DFT results

* Cu2GeSeS2 (Cc): r2SCAN+D3(BJ)-ATM energy of mixing from Cu2GeSe3 and Cu2GeS3 in the Cc structure 11.09 meV/atom
* Cu₄Ge₂SeS₅ (P1): r2SCAN+D3(BJ)-ATM energy of mixing from Cu2GeSe3 and Cu2GeS3 in the Cc structure 7.949 meV/atom